Computed values

With r²SCAN+U, we obtain for alpha-sodium cobalt oxide a magnitude of the Co quadrupole coupling constant of 7.23 MHz, a position of the highest-frequency peak in the cobalt NQR spectrum of 1.55 MHz, an electric field gradient (EFG) Vzz at oxygen nuclei of -3.07 ×10²¹ V/m², an asymmetry parameter η of the O EFG tensor of 0.00, a magnitude of the O quadrupole coupling constant of 1.90 MHz and a position of the highest-frequency peak in the oxygen NQR spectrum of 0.570 MHz. Calculations on KPb2NpBr8 in P2/m, no. 10 with r²SCAN+rVV10 yield a Nv at 300 K of 6.7e+20 per cm³, a spacing between the uppermost valence band and the next one of like spin of 0.05 eV and an energy separation between the spin-up and spin-down valence-band maxima of 1.38 eV. With r²SCAN, we obtain for Y3AgAu in Cmcm, no. 63 (remark: metallic, and in good metals electrons carry most of the heat) a K/μ of 2.05, a speed of sound (longitudinal) of 3.89 km s⁻¹, a vt of 2.12 km s⁻¹, an average acoustic velocity of 2.36 km s⁻¹, a Debye temperature θD of 239 K and an amorphous limit of the lattice thermal conductivity of 0.52 W/(m·K). Calculations on nickel hexathiohypodiphosphate in C2/m, no. 12 with r²SCAN+rVV10 shifted to the HSE06 gap yield a static refractive index n(0) of 2.65, an ion-clamped dielectric constant of 7.03, a real part of the complex refractive index at 589 nm of 2.87, an optical birefringence (λ → ∞) of 0.478, a birefringence at a wavelength of 589 nm of 0.632 and an Abbe no. of 8.0.